First-principles data

orthorhombic SrNiAgZn$_2$ [Cmcm] by DFT-HSE06 (remark: without LO-TO splitting) => highest Γ-point phonon frequency 206 cm-1
Ga2O3 [R-3], at 9 GPa by DFT-PBEsol (remark: without LO-TO splitting) => highest Γ-point phonon frequency 710 cm-1 [experiment: Ga2O3 (β, C2/m) at ambient pressure: highest zone-centre phonon = 766.7 cm⁻¹ (298 K, Ag(10), highest Raman-active mode)]
Ba3InO [Pm-3m] by DFT-PBEsol (remark: without LO-TO splitting) => highest Γ-point phonon frequency 146 cm-1
rhombohedral ordered Cs$_{0.5}$Rb$_{0.5}$H [R3m] by DFT-PBEsol (remark: without LO-TO splitting) => highest Γ-point phonon frequency 728 cm-1
trigonal Ti$_3$S$_4$Te$_2$ [P3m1] by HSE06+D3(BJ) (remark: without LO-TO splitting) => highest Γ-point phonon frequency 410 cm-1
Au5InF8 [I-4], on the lattice of Ag5InF8 by SevenNet-0 (machine-learned potential) (remark: without LO-TO splitting) => highest Γ-point phonon frequency 424 cm-1
Rb2SrOsO6 [Fm-3m], on the lattice of K2SrOsO6 by DFT-PBEsol (remark: without LO-TO splitting) => highest Γ-point phonon frequency 847 cm-1
FeB-type hafnium monosilicide by DFT-r2SCAN (remark: without LO-TO splitting) => highest Γ-point phonon frequency 409 cm-1
monoclinic Ca$_4$YScTe$_6$ [C2/m] by DFT-r2SCAN (remark: without LO-TO splitting) => highest Γ-point phonon frequency 200 cm-1
HfMoV4 [F-43m] by DFT-HSE06 (remark: without LO-TO splitting) => highest Γ-point phonon frequency 320 cm-1
rhombohedral LaPtCu$_2$ [R3m] by DFT-HSE06 (remark: without LO-TO splitting) => highest Γ-point phonon frequency 209 cm-1
orthorhombic AuSi [Immm] by HSEsol (remark: without LO-TO splitting) => highest Γ-point phonon frequency 426 cm-1
Mg2Ta2O7 [C2/m] by PET-OMAD-S (machine-learned potential) (remark: without LO-TO splitting) => highest Γ-point phonon frequency 945 cm-1
BeGeN2 [I-42d], +0.8% biaxial strain in the (100) plane by DFT-r2SCAN (remark: without LO-TO splitting) => highest Γ-point phonon frequency 776 cm-1
hexagonal MgSn$_5$ [P$\bar{6}$2m], +0.75% uniaxial strain along [0001] by PET-MAD-S 1.6 (machine-learned potential) (remark: without LO-TO splitting) => highest Γ-point phonon frequency 151 cm-1
AgPb2Br5 [C2/c], at 2 GPa by DFT-r2SCAN (remark: without LO-TO splitting) => highest Γ-point phonon frequency 147 cm-1